As2S2Se (No. 160), -0.5% biaxial strain in the (0001) plane
functional: PBEsol+D3
effective mass of electrons: 0.18 m0

KAuSe2O8 (P-1)
functional: DFT-PBEsol
remark: doubtful
hole conductivity effective mass (directional harmonic mean): 4.246 m0
median optical transition energy: 6.980 eV

SnTi2Hf2S10 (No. 12)
functional: r2SCAN+D3(BJ)
min. Sn–1NN distance: 2.525 Å
d_max from Sn to its first coordination shell: 2.590 Å

Zn5Be2Se2Te5 (No. 160)
functional: hybrid DFT (HSE06)
remark: doubtful: it includes the strain energy of another functional's geometry
enthalpy of formation: -0.6 eV atom⁻¹

BiN9 (No. 148)
functional: r2SCAN+D3(BJ)
remark: doubtful
hole conductivity effective mass (directional harmonic mean): 2.969 m0

Al5In2P5As2 (No. 160)
functional: DFT-PBEsol
hole conductivity effective mass (directional harmonic mean): 0.318 m0

TaMnNiRh (I-4m2)
functional: DFT-PBEsol
lattice parameter a: 3.734 Å
c: 7.551 Å
crystallographic density Dx: 12.54 g/cc
mean nearest-neighbour distance: 2.640 Å
min. Rh–1NN distance: 2.640 Å
d_max from Rh to its first coordination shell: 2.655 Å

TiPbAs2O8 (No. 12), +3% biaxial strain in the (010) plane
functional: hybrid DFT (HSE06)
computed minimum direct band gap: 4.283 eV
total energy per atom referenced to zero strain: 6.713 meV/atom
mean in-plane stress (negative in compression): 2.742 GPa

IrKS2 (No. 164)
functional: r2SCAN+D3(BJ)
cell volume per atom: 20 Å^3/atom

Mg3BeS2Se2 (No. 160), -2.25% biaxial strain in the (10-10) plane, other dimensions held
functional: rSCAN
computed minimum direct band gap: 3.248 eV

NiMn2Fe (No. 10), on the lattice of FePd2Ni
functional: DFT (r2SCAN)
density of states within about 0.2 eV of the Fermi energy: 0.794 states/eV per atom
Fermi-surface average of vF: 3.103 10⁵ m/s
DOS spin polarization near EF: -59.78 %
largest on-site spin moment: 3.650 μ_B

ilmenite NbLiO3
functional: vdW-DF-C09
enthalpy of formation: -2.8 eV atom⁻¹
experimental value: NbLiO3 (hexagonal, R3c): formation enthalpy -1365.2 kJ/mol (298 K)

ScNi2B2C (I4/mmm)
functional: optB86b-vdW
cell volume per atom: 10 Å^3/atom

PtCo2PdGe2 (No. 38)
functional: DFT-PBEsol
density of states within about 0.4 eV of the Fermi energy: 0.770 states/eV per atom
largest on-site spin moment: 1.230 μ_B

Y2Sr2O2S3 (No. 12), on the lattice of Sr2Bi2O2S3
functional: DFT (r2SCAN)
mean nearest-neighbour distance: 2.396 Å
Y-site bond distance averaged over the first neighbor shell: 2.062 Å

InScB2N4 (No. 123)
functional: PET-MAD-S 1.6 (machine-learned potential)
cell volume per atom: 10 Å^3/atom

HgCu5 (No. 65)
functional: hybrid DFT (HSE06)
cell volume per atom: 14 Å^3/atom

InScCS (No. 10), +1.5% uniaxial strain along [001], other dimensions held
functional: DFT (r2SCAN)
mean nearest-neighbour distance: 2.428 Å
min. S–1NN distance: 2.692 Å
d_max from S to its first coordination shell: 2.832 Å

Ni9Pt2Co (No. 123), -0.8% uniaxial strain along [100]
functional: EAM (force field)
cell volume per atom: 11 Å^3/atom

CdZn3Se4 (P-4m2)
functional: DFT-PBEsol
lattice parameter a: 4.053 Å
c: 11.57 Å
crystallographic density Dx: 5.454 g/cc
mean nearest-neighbour distance: 2.470 Å

hexagonal close-packed La
functional: DFT-PBEsol
Fermi-surface average of vF: 3.553 10⁵ m/s
Hill shear modulus: 12.91 GPa
Young's modulus (Voigt–Reuss–Hill average): 33.34 GPa
C11: 47.34 GPa
C12: 10.03 GPa
C13: 18.98 GPa
experimental value: La (dhcp, P63/mmc): shear modulus 14.9 GPa; La (α, P63/mmc): Young's modulus 39.2 GPa

PbSrCu2Lu2S6 (No. 38), -0.75% uniaxial strain along [100]
functional: DFT (r2SCAN)
remark: doubtful
hole conductivity effective mass (directional harmonic mean): 1.371 m0

RbCN (No. 59)
functional: DFT-PBEsol
cell volume per atom: 26 Å^3/atom

Ag2HgSiS2Se2 (Fmm2)
functional: hybrid DFT (HSE06)
enthalpy of formation: -0.4 eV atom⁻¹